When Sc4Sb3As [Cmmm] is calculated with DFT-r2SCAN, the V/N is 24.2 Å³/atom.
We ran DFT-r2SCAN on Fe13Si3 [Amm2] and found that its Fe 3d PDOS per atom integrated over occupied states is 6.8, its centre of gravity of the occupied Fe 3d states with respect to the Fermi energy is -2.60 eV, its Si 3p PDOS per atom integrated over occupied states is 3.1 and its centre of gravity of the occupied Si 3p states with respect to the Fermi energy is -4.77 eV.
We ran DFT-r2SCAN on Hf6AlSn [P4/mmm] (remark: metallic, and in good metals electrons carry most of the heat) and found that its Pugh's ductility index (B/G) is 2.16, its longitudinal acoustic velocity is 3.92 km/s, its transverse wave speed c_T is 2.10 km/s, its average speed of sound is 2.34 km/s, its Debye characteristic temperature is 253 K and its κ_L,min is 0.60 W/m·K.
We ran DFT-r2SCAN on CaSnO2S [P4mm] and found that its S 3p PDOS per atom integrated over occupied states is 5.0 and its centroid of the occupied S 3p PDOS (E_VBM = 0) is -1.35 eV.
When NaReH2Cl8 [P-1] is calculated with r2SCAN+rVV10, the elastic constant C44 is 2.9 GPa, the elastic constant C55 is 7.8 GPa, the elastic constant C66 is 3.7 GPa, the elastic constant C14 is -0.8 GPa, the elastic constant C15 is 0.6 GPa and the elastic constant C16 is -1.2 GPa.
When La2OCl3 [C2/m] is calculated with r2SCAN with spin–orbit coupling, the energy separation of the spin-split valence bands is 0.00 meV, the α (VB spin splitting) is 0.00 eV Å, the conduction-band spin splitting Δ_c is 0.00 meV and the linear spin-splitting coefficient of the conduction band is 0.00 eV Å.
When Hf3CP2 [P-3m1] is calculated with DFT-r2SCAN, the interband ε_2 averaged over 800–2500 nm is 27.
We ran DFT-r2SCAN on TaVMo6 [Cmmm] and found that its Ta 5d PDOS per atom integrated over occupied states is 3.9, its centre of gravity of the occupied Ta 5d states with respect to the Fermi energy is -2.51 eV, its V 3d PDOS per atom integrated over occupied states is 3.8, its centre of gravity of the occupied V 3d states with respect to the Fermi energy is -1.79 eV, its Mo 4d PDOS per atom integrated over occupied states is 5.2 and its centre of gravity of the occupied Mo 4d states with respect to the Fermi energy is -2.61 eV.